Calculated properties

HSE06-D3(BJ)//r2SCAN+rVV10 gives the reaction OH* + H2S → SH* + H2O (surface group's replacement) on hydroxylated anatase TiO$_{2}$(001), OH_t density = 4.7 nm⁻² (t = terminal) (1.28 nm² cell) (remark: not checked against measurements) an activation energy from the adsorbed state of 0.88 eV, an energy of the transition state above the separated reactants of 0.37 eV, an E$_{a}$,rev (from adsorbed products) of 0.33 eV and a max(E$_{j}$ − E$_{i}$) over all states i and later states j of the reaction path, including the desorbed state of 1.02 eV.
DD-r2SCAN predicts that the Ga–O complex (Ga$_\text{Si}$–O$_\text{C}$) in 4H-SiC (in its lowest form at each charge) (remark: not checked against measurements) has a relaxation volume of the defect with charge -1, electron chemical potential at the VBM of 6.8 Å^3, an Ω$_{rel}$ for q = -1 with E$_{F}$ at the conduction-band minimum of 6.3 Å^3, a rate of change of the formation energy with equibiaxial tensile strain in (001), charge -1, Fermi level at the top of the valence band of -114 meV/%, a dE_f/dε for uniaxial stress ∥ [100] (ε > 0 in tension, q = -1, E$_{F}$ = E$_{VBM}$, min. over orientations) of -145 meV/% and a strain coefficient of the formation energy (tension positive) for uniaxial loading along [100] with free lateral relaxation, most positive over orientations, charge -1, Fermi level at E$_{V}$ of 56 meV/%.
ωB97M-V/SMD//B3LYP-D4 predicts that Ge–O bond cleavage in Ge(OGeH$_{3}$)$_{2}$(OH)-OGeH$_{3}$ (a cluster model of GeO$_{2}$) by HCl in aqueous solution (3 further explicit waters, etchant at 1 mol/L, its parts already together, associative path) (remark: this method missed its lab check; the change with temperature is unreliable) has a ΔG‡ at 80 °C (maximum rise in G from the reactants or any prior minimum) of 33.2 kJ/mol and a log10(k$_{Eyring}$/s⁻¹) per bond at 80 °C with 1 mol/L pre-associated etchant of 8.0.
G0W0@ωB97X-D3(BJ)//ωB97X-D3(BJ) gives gaseous S(O)H2 (name: dihydridooxosulfur) a binding energy of occupied level 1, counted from the highest, with levels of like energy grouped of 10.2 eV, a binding energy of occupied level 2, counted from the highest, with levels of like energy grouped of 11.4 eV, a binding energy of occupied level 3, counted from the highest, with levels of like energy grouped of 14.3 eV, a binding energy of occupied level 4, counted from the highest, with levels of like energy grouped of 15.9 eV and a binding energy of occupied level 5, counted from the highest, with levels of like energy grouped of 16.9 eV.
BEEF-vdW on rev-vdW-DF2 geometries predicts that an ordered monolayer of the phosphonic acid C12H24F3O3P (R-PO(OH)2 → RPO3H* + ½ H2, R = 12,12,12-trifluorododecyl) on bare Au(111) (3.43 molecules per nm², 1 per cell) (remark: not checked against measurements; without the herringbone reconstruction) has a ΔE$_{rxn}$ per molecule (vs uncoated surface + gas, negative if favourable) of -0.88 eV and a work function of the bare surface of 5.35 eV.
RPBE on rescaled r2SCAN geometries gives C at a vacancy trap on the N sublattice of Ta$_{4}$N$_{3}$ (I4/mmm, tetragonal) (the lowest of the inequivalent N sites, C next to 6 Ta) (remark: not checked against measurements) a vacancy trapping energy of interstitial carbon neglecting zero-point energy (positive when trapping is favorable) of 0.61 eV and a zero-point-corrected vacancy binding energy E$_{bind}$ of interstitial C (ZPE from r2SCAN, positive when binding is favorable) of 0.60 eV.
HSE06 on r2SCAN geometries gives an In atom (bonded to 6 O; to 5 O without the defect; 2.80 Å from the defect) at interstitial H (charge -1; as a hydroxyl; nearest metals Ga at 2.3 Å, In at 2.8 Å, In at 2.8 Å, In at 2.9 Å and Ga at 2.9 Å) in non-crystalline In–Ga–Zn oxide with [In]:[Ga]:[Zn] = 2:3:1 (remark: such values missed their lab check, which had only other elements; a learned potential made the glass; metals trap two of the electrons, and in HSE06 such forms are almost never as stable as charge +1; includes a lasting rearrangement of the glass) a ¹¹⁵In quadrupole coupling C_Q (eQV_zz/h) of -346 MHz.
r2SCAN ΔSCF on r2SCAN+rVV10 geometries gives a C atom (in C11H10Co2O5; bonded to 2 C and 2 Co) of the adsorbed product of the step CCTBA → CO* + C11H10Co2O5* (CCTBA dissociates at its Co-C bond) on bare Al(111) slab (coverage 0.91 per nm²) (remark: not checked against measurements; the product may have lower forms; a charge-transfer final state, so the main line may lie higher) a core-level C 1s binding-energy shift (relative to C bonded to 2 C and 2 Co in gaseous CCTBA, after adding the adsorbate-free surface's work function) of -2.00 eV and a final-state (screening) part of the C 1s shift (relative to C bonded to 2 C and 2 Co in gaseous CCTBA, after adding the adsorbate-free surface's work function) of -2.02 eV.
r2SCAN+rVV10 predicts that a free-standing (101) slab of tetragonal (P42/nmc) HfO$_{2}$ with 8 cation layers (indexed on a 3.6 × 3.6 × 5.2 Å cell, with 4 H2O taken up on each face per 45 Å² cell) (remark: this method missed its lab check; it may have no barrier to the lower form; only metastable) has a surface energy σ (mean of both faces, relative to the crystal and free H2O at 0 K) of -0.28 J/m² and an average adsorption energy E$_{ads}$ per H$_{2}$O molecule, referenced to the clean slab (negative if favourable) of -1.282 eV.
r²SCAN gives CdTe (F$\bar{4}$3m, cubic) (in tension along [210], other stresses relaxed) a shortest interatomic distance d(Cd–Te) at the highest stress for pairs that were neighbours before straining of 2.82 Å and a maximum Cd–Te bond length at peak stress (bonds as defined in the unstrained crystal) of 3.06 Å.
r²SCAN gives P transport along the (10$\bar{1}$3)/[1$\bar{2}$10] symmetric tilt grain boundary in hexagonal close-packed Ru (remark: this method missed its lab check) an activation energy for diffusion along [1$\bar{2}$10] (including any defect formation energy) of 2.81 eV, an activation energy for diffusion along [30$\bar{3}$$\bar{2}$] (including any defect formation energy) of 4.02 eV, a minimum activation energy over directions, referenced to bulk diffusion of -0.81 eV and a ΔQ + E$_{seg}$ for the direction of lowest activation energy, with ΔQ = Q$_{gb}$ − Q$_{bulk}$ of -1.92 eV.
HSE06 at r2SCAN's lattice predicts that C on As's site next to Se on As's site in zinc-blende GaAs (F-43m) (charge 0, Cs symmetry, local vibrational mode: the highest of 3, mainly a stretch of Ga-C) has a vibrational wavenumber in the harmonic approximation using a cell with 64 sites and a single k point of 588 cm⁻¹.
r2SCAN on r2SCAN+rVV10 geometries predicts that a free-standing (110) film of 2 cation layers cut from α-PbO2-type (Pbcn) SnO2 (indexed on a 4.7 × 5.7 × 5.2 Å cell, bare) (remark: not checked against measurements) has a surface energy σ (mean of both faces) of 1.43 J/m², a relative energy with respect to the bulk rutile phase (P42/mnm) of 915.9 meV per cation, an energy of the bulk counterpart above bulk rutile (P42/mnm) of 50.4 meV per cation and an abs(E$_{vac}$(top face) − E$_{vac}$(bottom face)) of 0.00 eV.
r2SCAN+rVV10 gives the etch step (*Ge)(*Si)Ge(OH)2 + H2O(g) + H2O(g) → (*Ge)Ge(OH)3 + *SiH + H2O(g) (H2O breaking the Ge-Si back bond, with a second H2O as the proton's relay; once the site has reacted with 1 H2O) on dimerized Si$_{0.5}$Ge$_{0.5}$(100)-(2×1) with all dimer atoms singly capped by hydrogen (at the Ge that starts bonded to O at 1.79, O at 1.80, Si at 2.40 and Ge at 2.44 Å, whose 2.40 Å bond breaks, 1.22 nm² cell) (remark: its k-points omit Γ, so the gap may be too wide; one random arrangement of the alloy) an E$_{LUMO}$ of the reacted slab (E$_{vac}$ = 0, any gas product removed) of -3.44 eV.
r2SCAN+rVV10 predicts that the reaction Ta-N-H* + Ti(NMe2)4 → Ta-N-Ti(NMe2)3* + HNMe2 (next cycle's ligand exchange; following N-H* + TaCl5 → N-TaCl4* + HCl and then N-TaCl4* + NH3 → N-TaCl3(NH2)* + HCl and then N-TaCl3(NH2)* + NH3 → N-TaCl2(NH2)2* + HCl and then N-TaCl2(NH2)2* + NH3 → N-TaCl(NH2)3* + HCl and then N-TaCl(NH2)3* + NH3 → N-Ta(NH2)4* + HCl; the grafted Ta is bonded to one NH of the surface) on β-Si3N4(0001) with 6.0 NH2 and 6.0 NH per nm² (1.50 nm² cell) has a vacuum-referenced highest occupied level of the unreacted slab of -4.36 eV and a lowest unoccupied eigenvalue of the slab prior to the step (E$_{vac}$ = 0) of -0.98 eV.
ωB97M-V/C-PCM//B3LYP-D4 predicts that the aqueous oxidation of the Si-H bond of Si(SiH3)(NH2)(OH)-H (a cluster model of silicon with nitrogen) by HO2⁻ (3 further explicit waters, etchant at 1 mol/L, multistep oxidation) (remark: this method missed its lab check; the change with temperature is unreliable; probably overstates the barrier, as another protonated group would leave first; B3LYP-D4 and ωB97M-V disagree, so the saddle may be misplaced; probably too high, as this functional overestimates saddles with a long O-O bond) has a per-bond log10 TST rate (rate in s⁻¹) for 1 M etchant at T = 80 °C of 4.0.